one indium atom on an unsupported 1T-phase HfSe₂ monolayer with one selenium vacancy on the upper side, activated state for permeation through the membrane by r²SCAN+rVV10 (remark: the spin state depends on the k-mesh) -> atomic moment of indium by Hirshfeld analysis 0.01 Bohr magnetons, total magnetic moment 1 Bohr magnetons
one indium atom on an unsupported 1T-phase ZrS₂ monolayer with one sulfur vacancy on the upper side, adsorption from the upper side, relaxed by r²SCAN+rVV10 (remark: the spin state depends on the k-mesh) -> atomic moment of indium by Hirshfeld analysis 0.18 Bohr magnetons, total magnetic moment 1 Bohr magnetons
one In atom on a free-standing graphene monolayer with a divacancy and 4 substitutional N at its rim, adsorbed state, relaxed by r²SCAN+rVV10 (remark: the spin state depends on the k-mesh) -> atomic moment of indium by Hirshfeld analysis 0.31 Bohr magnetons, total magnetic moment 1 Bohr magnetons
In adatom on free-standing O-doped 1H-MoS₂ monolayer (one upper-face S replaced by O), initial adsorption site, atom arriving from below by r²SCAN+rVV10 (remark: the spin state depends on the k-mesh) -> atomic moment of indium by Hirshfeld analysis 0.01 Bohr magnetons, total magnetic moment 1 Bohr magnetons